First-principles data

formula & symmetry & case & functional & remark & effective mass of electrons [m_e] \\
\hline
InGa3Al2N6 & P3m1 & +2.25% biaxial strain in the (0001) plane & PBE+D3 & - & 0.17 \\
Cd3Ga2SnO8 & No. 8 & +2.4% equibiaxial strain in (001), other strain components zero & r2SCAN+rVV10 & - & 0.18 \\
Ta3VO10 & No. 6 & at the lattice parameters of Ta3NbO10 & PBE+U & - & 2.45 \\
ordered GaSe0.25S0.75 & No. 156 & +1.5% equibiaxial strain in (0001), other strain components zero & r2SCAN+D3(BJ) & - & 0.21 \\
ZnSnO3 & No. 155 & at the lattice parameters of CdSnO3 & PBE+D3 & - & 0.11 \\
Sr2ZnWO6 & No. 225 & under 2 GPa & DFT-LDA & - & 1.58 \\
In2S3 & No. 9 & - & PBE+D3(BJ) & - & 0.21 \\
spinel Hf3N4 & - & - & DFT-LDA & - & 0.25 \\
MgCdSn2O6 & R3 & at 16 GPa & MS2 & - & 0.25 \\
ordered Zr0.5Ti0.5O2 & No. 31 & ε_biax = -2% in the (001) plane & GGA-PBE & - & 3.01 \\
cubic CsCaBr3 & - & - & GGA-PBE & - & 0.34 \\
Pd3Nb2S8 & Pbam & on the lattice of Pd3Nb2Se8 & GGA-PBEsol & doubtful: a control may not isolate what it is meant to, or may not be quite as described & 0.70 \\
Al4SbAs3 & P-43m & - & LDA+SOC & - & 0.15 \\
CaLaScO4 & No. 107 & - & GGA-PBEsol & - & 0.69 \\
ordered GaAs0.25P0.75 & No. 215 & uniaxial [110] strain of +2.4% & GGA-PBE & - & 0.08 \\
Si3GeN4SeO & P1 & -0.75% biaxial strain in the (100) plane & r²SCAN & - & 0.68 \\